Calculated properties

the intermediate in the aqueous cleavage of the Si-O bond of Si(OSiH3)3-OH (a cluster model of SiO2) by acetic acid, 3 further explicit waters, etchant at 1 mol/L, associative path; at this point: adduct | B3LYP-D4/C-PCM | Si-O distance (bond to the leaving group): 1.892 Å
intermediate in the aqueous cleavage of the Si-O bond of Si(OH)3-OSiH3 (a cluster model of SiO2) by acid hydrolysis with H3O⁺, no further explicit waters, etchant at 1 mol/L, associative path; at this point: adduct | B3LYP-D4/C-PCM | Si-O distance (bond to the leaving group): 1.912 Å
second intermediate in the aqueous cleavage of the Si-O bond of Si(OSiH3)F2-OSiH3 (a cluster model of SiO2) by water (helped by NH4⁺), 3 further explicit waters, etchant at 1 mol/L, associative path; at this point: adduct | B3LYP-D4/C-PCM | Si-O distance (bond to the leaving group): 1.655 Å
the second transition state in the aqueous cleavage of the Si-O bond of Si(OH)-O at a bridgehead of the cage Si(OSiH2O)3SiH (a cluster model of SiO2) by HF2⁻, 3 further explicit waters, etchant at 1 mol/L, associative path; at this point: Si-O breaks and H transfer | B3LYP-D4/C-PCM | Si-O distance (bond to the leaving group): 1.997 Å | magnitude of the imaginary frequency: 111 cm-1
first intermediate in the aqueous cleavage of the Si-O bond of Si(OSiH3)(OH)2-OSiH3 (a cluster model of SiO2) by water (helped by HF), 3 further explicit waters, etchant at 1 mol/L, associative path; at this point: adduct | B3LYP-D4/C-PCM | Si-O distance (bond to the leaving group): 1.713 Å
the first transition state in the aqueous cleavage of the Si-O bond of Si(OH)2F-OSi(OH)3 (a cluster model of SiO2) by H2F3⁻, 3 further explicit waters, etchant at 1 mol/L, associative path; at this point: Si-F forms and 2 H transfers | B3LYP-D4/C-PCM | Si-O distance (bond to the leaving group): 1.627 Å | magnitude of the imaginary frequency: 182 cm-1 | Si-F distance (forming bond): 2.246 Å | angle between the forming bond and the bond to the leaving group: 85 degrees
the first intermediate in the aqueous cleavage of the Si-O bond of Si(OH)3-OSi(OH)3 (a cluster model of SiO2) by HF with HCl, 3 further explicit waters, etchant at 1 mol/L, its parts already together, associative path; at this point: adduct | B3LYP-D4/C-PCM | Si-O distance (bond to the leaving group): 1.711 Å | Si-F distance (new bond): 1.741 Å | angle between the new bond and the bond to the leaving group: 177 degrees
the intermediate in the aqueous cleavage of the Si-O bond of Si(NH2)2(OH)-OSiH3 (a cluster model of silicon oxynitride) by F⁻, 3 further explicit waters, etchant at 1 mol/L, associative path; at this point: adduct | B3LYP-D4/C-PCM | Si-O distance (bond to the leaving group): 1.779 Å | Si-F distance (new bond): 1.764 Å | angle between the new bond and the bond to the leaving group: 179 degrees
third transition state in the aqueous cleavage of the Si-O bond of Si(OH)3-OAl(OH)3⁻ (a cluster model of a silicate of Al) by HF2⁻, 3 further explicit waters, etchant at 1 mol/L, associative path; at this point: Si-O breaks | B3LYP-D4/C-PCM (remark: continuum solvation is poor at so high a charge) | Si-O distance (bond to the leaving group): 2.255 Å | magnitude of the imaginary frequency: 144 cm-1
the third transition state in the aqueous cleavage of the Si-O bond of Si(OH)2-O in the ring Si(OH)2O(SiH2O)2 (a cluster model of strained SiO2) by acid hydrolysis with H3O⁺, 3 further explicit waters, etchant at 1 mol/L, associative path; at this point: Si-O breaks and H transfer | B3LYP-D4/C-PCM | Si-O distance (bond to the leaving group): 2.176 Å | magnitude of the imaginary frequency: 116 cm-1
the first intermediate in the aqueous cleavage of the Si-O bond of Si(OSiH3)(CH3)2-OSiH3 (a cluster model of a low-k organosilicate) by water, 3 further explicit waters, in pure water, associative path; at this point: adduct | B3LYP-D4/C-PCM | Si-O distance (bond to the leaving group): 1.812 Å
IM2 (aqueous Si–O cleavage by HF2⁻, SiF3-OSi(OH)F2 cluster model of SiO2), 3 further explicit waters, etchant at 1 mol/L, associative path; at this point: adduct | B3LYP-D4/C-PCM | Si-O distance (bond to the leaving group): 1.756 Å
second transition state in the aqueous cleavage of the Si-O bond of Si(OH)3-OSn(OH)3 (a cluster model of a silicate of Sn) by OH⁻, 3 further explicit waters, etchant at 1 mol/L, associative path; at this point: Si-O breaks | B3LYP-D4/C-PCM | Si-O distance (bond to the leaving group): 2.230 Å | magnitude of the imaginary frequency: 147 cm-1
first transition state in the aqueous cleavage of the Si-O bond of Si(CH=CH2)(OH)2-OSiH3 (a cluster model of a low-k film or a silane's monolayer) by OH⁻, 3 further explicit waters, etchant at 1 mol/L, associative path; at this point: Si-O forms | B3LYP-D4/C-PCM | Si-O distance (bond to the leaving group): 1.687 Å | magnitude of the imaginary frequency: 177 cm-1 | Si-O distance (forming bond): 2.352 Å | angle between the forming bond and the bond to the leaving group: 173 degrees
third transition state in the aqueous cleavage of the Si-O bond of Si(OSiH3)(OH)2-OSiH3 (a cluster model of SiO2) by water (helped by H3PO4), 3 further explicit waters, etchant at 1 mol/L, associative path; at this point: Si-O breaks and H transfer | B3LYP-D4/C-PCM | Si-O distance (bond to the leaving group): 1.909 Å | magnitude of the imaginary frequency: 585 cm-1
second transition state in the aqueous cleavage of the Si-O bond of SiF2-O in the ring SiF2O(SiH2O)4 (a cluster model of SiO2) by HF, 3 further explicit waters, etchant at 1 mol/L, associative path; at this point: Si-O breaks and H transfer | B3LYP-D4/C-PCM | Si-O distance (bond to the leaving group): 2.267 Å | magnitude of the imaginary frequency: 133 cm-1